Calculated properties

| Crystal | Space group | System | Method | Remark | Result |
|---|---|---|---|---|---|
| VOF | P4_12_12 | (001) slab, 6.1 Å film | LDA | doubtful: it includes the strain energy of another functional's geometry | surface energy 1.5 J/m² |
| ThCr2Si2-type BaRu2As2 | - | (101) slab, 3.9 Å film | r²SCAN+rVV10 | - | electron affinity 4.2 eV |
| cation-ordered rock-salt Li3NbO4 | - | - | LDA | - | calculated widest gap near the Fermi level 3.943 eV; calculated gap between filled and empty levels 3.943 eV |
| Sc4IrCu2Al | R-3m | Zn-for-Cu substitution (ZnCu), 1 in 8 | r²SCAN | - | lattice constant a 4.628 Å; lattice constant c 22.80 Å; mean distance from the doped site to its 14 nearest neighbours 3.045 Å; change in volume per atom 0.391 % |
| Li2PdSb | F-43m | neutral Sb vacancy, 32-atom cell, from the pure elements | PET-OMAD-S (machine-learned potential) | - | formation energy 2.3 eV |
| Y3CTe | Cmcm | (110) slab, 14.6 Å film | HSE06 | - | density of states within about 0.2 eV of the Fermi level 0.512 states/eV per atom |
| Cr2SbTe6 | P-31m | (11-20) slab, 14.0 Å film | HSE06 | not the ground state; doubtful: it includes the strain energy of another functional's geometry | surface energy 0.4 J/m² |
| Sr2Pt4NiSi3 | P-4m2 | - | r²SCAN | - | density of states within about 0.4 eV of the Fermi level 0.640 states/eV per atom |
| FePt2Ga | I4/mmm | neutral missing Pt atom (VPt), 32-atom cell | PBEsol | - | density of states within about 0.4 eV of the Fermi level 0.791 states/eV per atom; spin polarisation near the Fermi level -64.97 %; net spin moment of the cell 26.28 μB; largest spin moment on one atom 2.987 μB |
| TiHf5NbC7 | Cm | neutral C vacancy (site 5 of 7), 42-atom cell, from the pure elements | r²SCAN | - | formation energy 1.5 eV |
| TiNb4Ge3 | I4/mcm | (101) slab, 4.5 Å film | HSE06 | - | calculated band gap 0.0 eV |
| WHf2S6 | P-31m | - | LDA | - | density of states within about 0.4 eV of the Fermi level 0.536 states/eV per atom |
| BaYB12 | Fm-3m | K-for-Ba substitution (KBa), 1 in 4 | r²SCAN | - | density of states within about 0.4 eV of the Fermi level 0.062 states/eV per atom |
| VCo5Zn2 | I4/mmm | - | r²SCAN | - | density of states within about 0.4 eV of the Fermi level 0.972 states/eV per atom |
| Ba2Pd4InSn3 | C222 | Au-for-Pd substitution (AuPd) (site 2 of 3), 1 in 12 | r²SCAN | - | substitution energy 0.3 eV |
| InGa3 | I4/mmm | (100) slab, 10.2 Å film | LDA | doubtful: it includes the strain energy of another functional's geometry | surface energy 0.8 J/m² |
| LiCrSe2 | R-3m | (11-20) surface, 14.6 Å film | HISS | - | calculated band gap 1.0 eV |
| Zn5S2SeTe2 | Cm | - | LDA | doubtful: it includes the strain energy of another functional's geometry | formation energy -0.5 eV per atom |
| WReS4 | Pmmn | isolated sheet, 3 layers | HSE06 | - | calculated band gap 0.0 eV |
| Sc2S3 | R-3c | (10-10) slab, 5.5 Å film | r²SCAN+rVV10 | - | electron affinity 4.8 eV |
| CrIr2 | Cmcm | (001) slab, 4.2 Å film | PBEsol+DMFT | - | largest lasting moment of a d shell in the paramagnet 1.189 μB; largest instantaneous moment of a d shell 2.425 μB; mass enhancement of the quasiparticles 1.628 |
| HfVO4 | P2_1/c | (010) slab, 7.7 Å film | HSE06 | doubtful: it includes the strain energy of another functional's geometry | surface energy 0.9 J/m² |
| Y2SSe2 | Immm | neutral S antisite on the Se site (SSe), 35-atom cell, from the pure elements | AM05 | doubtful: it includes the strain energy of another functional's geometry | formation energy -0.2 eV |
| Mg2MnNi3 | P6_3/mmc | (10-10) slab, 12.7 Å film | HSE06 | - | net magnetic moment 0.9 μB per atom |